* K3LuP2O8 [P-3]: r²SCAN electron effective mass 0.50 electron masses
* GdRb2CsF6 [C2/m]: r²SCAN electron effective mass 0.55 electron masses
* Bi2Ba4O [I4mm]: HSE06 + SOC electron effective mass 0.21 electron masses
* Ti3TeCl7 [P3m1]: r2SCAN+U+rVV10 electron effective mass 5.50 electron masses